Crystal, Case, Theory, Remark, "Core-level Cu 2p3/2 binding energy (from the Fermi level, calibrated to one measured line) [eV]", Core-level Cu 2p3/2 binding-energy shift (relative to the substrate's own line) [eV], Initial-state part of the Cu 2p3/2 shift (relative to the substrate's own line) [eV], Final-state (screening) part of the Cu 2p3/2 shift (relative to the substrate's own line) [eV]
adsorbate-free Cu(111), "surface Cu atom (bonded to 9 Cu, and to Si of the adsorbate; level with the adsorbate-free surface's top heavy atom) beside intact adsorbed SiF3, adsorbate coverage of 1.14 per nm²", r²SCAN ΔSCF on r²SCAN+rVV10 geometries, "its lab check passed, but had no case like this", 933.24, 0.43, 0.61, -0.18